{"formula": "La-Ga-Sn compound La4GaSn3", "sg": "Pmm2, orthorhombic", "case": "lead incorporated on the tin sublattice (site 2 of 3), 1 in 12", "xc": "vdW-DF-cx", "remark": "doubtful: it includes the strain energy of another functional's geometry", "substitution energy E_sub [eV]": 0.5}
{"formula": "Ag2CO3", "sg": "P21/m", "case": "Au substituting for Ag, 1 in 12", "xc": "PET-OMat-S (machine-learned potential)", "substitution energy E_sub [eV]": 0.5}